When Hf<sub>2</sub>Ti<sub>2</sub>C<sub>3</sub>N [R3m] ([1-100] axis strained by +1.6%, remaining dimensions unchanged) is calculated with PET-OMAD-S (machine-learned potential), the energy relative to the unstrained cell is 3.882 meV/atom and the uniaxial stress, positive in tension is 7.047 GPa. We ran DFT (LDA) on D03 Ni<sub>3</sub>Sb and found that its density of states within about 0.2 eV of the Fermi level is 0.683 states/eV per atom and its mean Fermi velocity is 5.062 10⁵ m/s. We ran DFT-PBEsol on VMoC2 [P4/mmm] and found that its formation energy is -0.26 eV per atom. When SrPbZrTiO<sub>6</sub> [P4mm] is calculated with MACE-MPA-0 (machine-learned potential), the volume is 13.9 Å³ per atom. We ran PBE+D3(BJ) on HfF<sub>2</sub>I<sub>2</sub> [Cmmm] (+1.6% axial strain in the [100] direction) and found that its volume is 31.3 Å³ per atom. We ran GW (G0W0 from PBE) on LiF (lithium fluoride) [Fm-3m] (under 5 GPa pressure) and found that its calculated band gap is 14.34 eV. In experiments on LiF (NaCl structure, Fm-3m) at ambient pressure, the band gap is 13.6 eV. We ran DFT-PBEsol on LiBSe<sub>2</sub> [Cm] (under 5 GPa pressure) and found that its lattice constant a is 7.146 Å, its lattice constant b is 3.258 Å, its lattice constant c is 6.016 Å, its density is 4.370 g/cm³ and its mean distance to the nearest neighbour is 2.049 Å. We ran optB88-vdW on TiSn<sub>2</sub>S<sub>4</sub>Se<sub>2</sub> [P-3m1] and found that its calculated smallest direct gap is 0.239 eV.